According to rev-vdW-DF2, the reaction WO2F* → WO2* + F* on W(110) has a breaking W-F bond distance at the TS of 2.59 Å, a modulus of the imaginary harmonic frequency of the transition structure on a rigid slab of 89 cm^-1, a net QTAIM charge on the adsorbate in the transition state of -1.74 e and a ΔZPE‡ (forward) of -0.02 eV.